Simulation summary

| compound | case | functional | remark | Si 2p core-level shift relative to the same atom in the defect-free structure [eV] |
|---|---|---|---|---|
| SiO₂/Si(110) | Si atom (bonded to 3 O at 1.60 to 1.62 Å and 1 Si at 2.34 Å; bonded to the added O; 1.4 Å into the amorphous SiO2 from the interface) at a Si dangling bond (backed by two O and one Si) with added O (charge -1; 1.8 Å into the amorphous SiO2 from the interface) in a stack | r2SCAN ΔSCF on HSE06 geometries | atoms' shifts narrowly missed their lab check; one small model of the interface; the frozen core made Si's shifts 12% too large in test molecules | 0.33 |